Calculated properties

## Zr-Re-Pb compound Zr6RePb2 (P-62m)
DFT-r2SCAN results
atomic volume: 22.7 Å³/atom

## Rh-Cd compound RhCd2 (P4/mmm)
DFT-PBE results
atomic volume: 21.4 Å³/atom

## Sr-In compound Sr3In2 (I4/mmm)
DFT-r2SCAN results
atomic volume: 37.9 Å³/atom

## cesium platinum iodide CsPtI5 (C2/m)
r²SCAN+rVV10 results
atomic volume: 38.8 Å³/atom